Calculated properties

compound & space group & case & theory & remark & result \\
\hline
clean Si(001)-2×1 & - & reaction H2O(g) → OH* + H* (dissociative adsorption) at neighbouring atoms of two dimers in one row (bare Si and bare Si), 2.36 nm² cell & r2SCAN+rVV10 & - & zero-point correction to the activation barrier (from the adsorbed state) -0.15 eV; zero-point correction to the transition-state energy (relative to the separated reactants) -0.04 eV; zero-point correction to the adsorption energy before reaction 0.11 eV \\
4H-SiC & - & Au$_\text{i}$, most stable geometry for each charge state & HSE06 & not checked against measurements & relaxation volume (charge -1, Fermi level at the valence band top) 20.9 Å³; relaxation volume (charge -1, Fermi level at the conduction band bottom) 20.5 Å³; slope of the formation energy with tensile biaxial strain in the (001) plane (charge -1, Fermi level at the valence band top) -422 meV/%; slope of the formation energy with tensile strain under uniaxial stress along [100] (charge -1, Fermi level at the valence band top, minimum over orientations) -172 meV/%; slope of the formation energy with tensile strain under uniaxial stress along [100] (charge -1, Fermi level at the valence band top, maximum over orientations) -165 meV/% \\
Ni$_3$Si & Pm$\bar{3}$m, cubic & H diffusing interstitially, H surrounded by 2 Ni and 1 Si at the rate-determining saddle point for three-dimensional diffusion & r2SCAN & rough, from a coarse k-mesh & relaxation volume 3.6 Å³ \\
Sc/Nb co-doped tetragonal HfO$_2$ (P42/nmc) with 3.12% Sc and 3.12% Nb on the cation sites & - & zero stress, one Hf$_{30}$ScNbO$_{64}$ special quasirandom structure (SQS) & HSE06 on r2SCAN+rVV10 geometries & the same calculation in r2SCAN+rVV10 missed its lab check & energy relative to the polar Pca21 phase 69.6 meV per formula unit \\
clean (110) surface of molybdenum & - & N atom (in C4H12NSi; bonded to 2 C and Si, and to Mo of the surface) of reacted SiMe3(NMe2) (split into C4H12NSi (on Mo) and CH3 (on Mo)), surface coverage 0.89 nm⁻² & PBEsol ΔSCF on r2SCAN+rVV10 geometries & not checked against measurements; other products may be lower & core-level N 1s binding-energy shift (relative to N bonded to 2 C and Si in gaseous SiMe3(NMe2), after adding the adsorbate-free surface's work function) 0.13 eV \\
wurtzite GaN & P6$_3$mc, hexagonal & Sn$_\text{Ga}$-V$_\text{N}$ complex, total magnetic moment 0 μB for q = +2 and 1 μB for q = +1 & HSE06 & such energies were too low in their lab check & vertical photoionization energy (electron release from charge +1) 1.46 eV; vertical emission energy if radiative (hole capture at charge +1) 1.75 eV \\
reaction ZnHCl(g) + e⁻ → ZnH⁻(g) + Cl(g) & - & - & r2SCAN-D4//ωB97X-D3(BJ) & not checked against measurements & thermochemical threshold energy at 0 K 3.87 eV \\
layered hexagonal (held flat) AlN with Sc on 50% of the cation sites & - & clamped to the wurtzite phase's (0001) plane at +1% biaxial strain, one quasi-random Al24Sc24N48 cell & HSE06 on r2SCAN+rVV10 geometries & not checked against measurements & energy relative to the wurtzite film 41.2 meV per formula unit \\
α-cristobalite SiO2(101) with 4.9 Si-CH3 per nm² & - & etch step (*O)3Si(CH3) + HF(g) → (*O)3SiF + CH4(g) (HF replacing CH3), A = 1.63 nm² per surface cell & ωB97M-V//r2SCAN+rVV10 with a CCSD(T) cluster correction & not checked against measurements & adsorption energy before reaction (negative if bound) -0.39 eV; reaction energy (from the separated reactants to the separated products) -1.64 eV; reaction energy (from the separated reactants to the adsorbed products, before desorption) -1.72 eV; desorption energy of the gaseous product 0.07 eV \\
aqueous germanium–germanium bond oxidation in the Ge(GeH$_3$)$_2$F–GeH$_3$ cluster model of Ge with HO$_2$⁻ as the oxidant & - & 3 extra explicit H2O, [etchant] = 1 M, multistep oxidation pathway & r2SCAN-D4/SMD//B3LYP-D4 & this method missed its lab check; ωB97M-V's barriers for Ge and SiGe are far above those from measured etch rates & Gibbs energy barrier at 25 °C (largest rise from the reactants or any minimum reached first) 37.2 kJ/mol; log10 of the Eyring rate per bond in s⁻¹ (25 °C, 1 mol/L of etchant) 6.3 \\
P–Ca pair (neutral atoms, isolated) & - & lowest state identified, atoms colliding head-on, vs. initial relative kinetic energy & scalar-relativistic PBE0 & not checked against measurements & distance of closest approach (at 1000 eV) 0.4408 Å; distance of closest approach (at 3000 eV) 0.2824 Å \\
Zn on In's site with added H near the interface of amorphous Al2O3 on bixbyite In2O3(001) & - & 3.9 Å into the bixbyite In2O3 from interface 1 & r2SCAN & one site in one model; one charge is only metastable; the same calculation in HSE06 missed its lab check & transition level above valence band of bixbyite In2O3 (+2/0) -0.28 eV \\